Calculated properties

* AuSn5P4 (I4/mmm): SG4 electronic density of states near the Fermi level (within about 0.2 eV) 0.393 states/eV per atom
* IrRh2Al3 (P4/mmm), (110) slab, 8.4 Å thin film: r2SCAN+SOC electronic density of states near the Fermi level (within about 0.2 eV) 0.390 states/eV per atom
* Nb3Pd (Cmmm): TASK electronic density of states near the Fermi level (within about 0.2 eV) 0.769 states/eV per atom, average electron speed at the Fermi level 5.092 10⁵ m/s
* Co3Cu4 (I4mm), (100) slab, 6.2 Å thin film: r2SCAN electronic density of states near the Fermi level (within about 0.2 eV) 0.588 states/eV per atom, spin polarization near E_F -50.43 %, highest spin magnetic moment among all atomic sites 2.080 μ_B
* ThPt2B2C (I4/mmm), (100) surface, 5.7 Å film: SOGGA electronic density of states near the Fermi level (within about 0.2 eV) 0.563 states/eV per atom
* IrRh (Pmmn), (100) surface, 12.1 Å film: rev-vdW-DF2 (remark: doubtful) electronic density of states near the Fermi level (within about 0.2 eV) 1.383 states/eV per atom
* Sc4InSnC2 (P-6m2), (11-20) surface, 8.3 Å film: vdW-DF3-opt2 electronic density of states near the Fermi level (within about 0.2 eV) 0.554 states/eV per atom
* CoNi4Si10 (I4/m), (101) surface, 9.1 Å film: OFR2 electronic density of states near the Fermi level (within about 0.2 eV) 0.364 states/eV per atom